Calculated properties

DFT-r2SCAN run on amorphous Ga2O3, Ga atom (neighbours O at 1.85, 1.87 and 1.87 Å; nearest metal Ga at 2.66 Å; 1.19 Å from the defect) with the most spin in its sphere at an O vacancy with one H 3.0 Å away (charge 0; as H on metal; the missing O was bonded to 3 Ga; the metals nearest to the vacant site are Ga at 1.2 Å, Ga at 1.8 Å, Ga at 2.5 Å, Ga at 3.1 Å and Ga at 3.2 Å) (remark: not checked against measurements; a learned potential made the glass; this method's Ga and In couplings were 30 to 70% too small in two measured radicals; the isotropic part lacks core polarization; this form is never the stable one in HSE06) finished: isotropic ⁶⁹Ga hyperfine coupling = 2298 MHz, principal ⁶⁹Ga hyperfine value (smallest in size) = 2216 MHz, principal ⁶⁹Ga hyperfine value (middle in size) = 2218 MHz, principal ⁶⁹Ga hyperfine value (largest in size) = 2460 MHz